We ran DD-r²SCAN on Mg on C's site next to a vacancy of C in C (Fd-3m) (net spin 2 μB at charge -2 and 1 μB at charge -3) (remark: an unsure charge correction; such values missed their lab check) and found that its vertical emission energy if radiative (electron capture at charge -2) is 1.19 eV, its vertical photoionization energy (electron release from charge -3) is 1.29 eV, its vertical emission energy if radiative (hole capture at charge -3) is 4.30 eV and its vertical photoionization energy (hole release from charge -2) is 4.40 eV.
When cation-codoped polar orthorhombic HfO2 containing Y (6.25% of cation sites) and W (3.12% of cation sites) (stress-free, one quasi-random Hf29Y2WO64 cell, uniform polarization reversal with the polar and spacer layers swapping roles) is calculated with r²SCAN+rVV10, the mean travel of the anions relative to the cations is 0.570 Å and the effective charge of an anion over its travel is -1.95 e.
We ran HSE on Na on In's site in zinc-blende InP (F-43m) (net spin 1 μB at charge -1 and 0 μB at charge -2) and found that its transition level above valence band (-1/-2) is 0.52 eV and its transition level below conduction band (-1/-2) is 0.83 eV.
We ran HSE on the hydrogen interstitial complexed with a substitutional sulfur atom in diamond-cubic Ge (in its lowest form at each charge) and found that its lowest principal value of the elastic dipole (positive if it expands the crystal) (charge +1, Fermi level at the valence band top) is 0.4 eV, its middle principal value of the elastic dipole (positive if it expands the crystal) (charge +1, Fermi level at the valence band top) is 0.4 eV and its highest principal value of the elastic dipole (positive if it expands the crystal) (charge +1, Fermi level at the valence band top) is 13.3 eV.